Computed values

InRu$_3$V$_2$ in P4/mmm, #123, neutral vanadium antisite on the In site, 24 atoms per supercell, pure elements as reference | GGA-PBEsol | defect formation energy: 0.58 eV
InMgN$_2$Ti$_4$ in P$\bar{6}$m2, #187, (11$\bar{2}$0)-oriented surface, 4.6 Å thick film | HSE | electron work function: 3.53 eV
stannite Cu$_2$GeHgTe$_4$, (100)-oriented surface, 6.1 Å thick film | HSEsol+SOC | ionization energy: 5.36 eV
PtSn$_3$Sr$_3$ in P$\bar{1}$, #2, N$_{\mathrm{i}}^{0}$ defect, 28 atoms per supercell | vdW-DF2 | near-Fermi-level density of states (DOS, window half-width ≈ 0.4 eV): 0.460 states/eV per atom
GaMgPd in P$\bar{6}$2m, #189, (10$\bar{1}$0)-oriented surface, 8.5 Å thick film | r2SCAN+SOC | near-Fermi-level density of states (DOS, window half-width ≈ 0.2 eV): 0.364 states/eV per atom
D019 InNi$_3$, Ca$_{\mathrm{In}}$ defect, 1-in-6 replacement | GGA-PBEsol (remark: doubtful: the average over energy may be far from the value at the Fermi level itself, and can even change the other way) | spin polarization P close to the Fermi level: -22.52 %
Sr2ZnPBi in P21/m | N12 | G$_{VRH}$: 18.61 GPa | Young's modulus E in the Hill approximation: 46.88 GPa | isotropic Poisson ratio (VRH): 0.260 | polycrystalline longitudinal elastic wave velocity v$_l$: 3.293 km/s | speed of sound (shear waves, polycrystal): 1.876 km/s | elastic Debye temperature θ$_D$: 199.4 K
Tl2HgSiTe4 in I-42m, (001) surface, 10.5 Å film | LDA (remark: doubtful: it includes the strain energy of another functional's geometry) | specific surface energy: 0.66 J/m²
Hf$_6$N$_7$Ti in R$\bar{3}$m, #166, Se$_{\mathrm{N}}$ defect (site 1 of 4), doped with 14.3% selenium | PBEsol+DMFT | maximum PM-phase persistent d-shell moment: 0.186 μ_B | maximum short-time (τ = 0) d-shell moment: 1.506 μ_B
Rh$_2$Ta in Cmcm, #63, (001)-oriented surface, 9.7 Å thick film | r²SCAN | electron work function: 4.63 eV
Al$_4$As$_4$InP in Imm2, #44, Mg$_{\mathrm{Al}}$ defect (site 2 of 4), 1-in-20 replacement | HSE (remark: doubtful: it includes the strain energy of another functional's geometry) | energy of substitution: 1.25 eV
BiGaSr in Pnma, #62, Ga$_{\mathrm{Bi}}^{0}$ defect, 24 atoms per supercell | optB88-vdW | near-Fermi-level density of states (DOS, window half-width ≈ 0.4 eV): 0.304 states/eV per atom
CCaNNi in P4/nmm, #129, (100)-oriented surface, 5.1 Å thick film | r²SCAN (remark: doubtful) | near-Fermi-level density of states (DOS, window half-width ≈ 0.2 eV): 0.462 states/eV per atom
PdTaZn$_2$ in P4/mmm, #123, (110)-oriented surface, 4.1 Å thick film | HSE12 (remark: doubtful: it includes the strain energy of another functional's geometry) | specific surface energy: 1.65 J/m²
Ni$_5$Pd$_7$ in C2/m, #12, (100)-oriented surface, 5.4 Å thick film | GGA-PBEsol | specific surface energy: 1.94 J/m²
Ge$_2$HfZr in Pmc2$_1$, #26, (110)-oriented surface, 9.4 Å thick film | r2SCAN+SOC (remark: doubtful: it includes the strain energy of another functional's geometry) | specific surface energy: 1.81 J/m²